formula; case; functional; remark; adsorption energy E_ads (negative = bound) [eV]; ΔE_ads relative to the clean surface (positive = weaker adsorption) [eV]
PF3 adsorbed on Ru(0001) precovered with 9.8 O per nm²; 1.02 nm² cell; r2SCAN+rVV10//rev-vdW-DF2; the same calculation in rev-vdW-DF2 missed its lab check on clean surfaces; -1.90; 0.35